{"formula": "α-quartz silicon(IV) oxide", "case": "O-site P, charge +1, spin 1, about C1 symmetry, nucleus: O with 2 Si at 1.60 to 1.63 Å, 3.02 Å from the atom with the most spin", "xc": "HSE06", "remark": "the ground state is unsure", "Fermi contact hyperfine coupling a_iso of ¹⁷O [MHz]": -10.9, "b(¹⁷O) in A∥ = a + 2b [MHz]": -2.84, "e²qQ/h for ¹⁷O [MHz]": -4.89, "EFG asymmetry parameter η": 0.23, "net spin within the atom's Voronoi cell [electrons]": 0.039, "site-projected net spin of s character (PAW sphere) [electrons]": 0.003}